PBE0+D3(BJ)-ATM predicts that a freestanding sheet of indium gallium telluride (InGaTe2) (remark: doubtful) has an ionization potential (IP) of 6.07 eV.

PBE+U gives MnFeS2O8 (C2/m) (1 + 1 superlattice) (remark: doubtful) a harmonic average of the effective mass of holes over crystal directions of 8.236 m_e.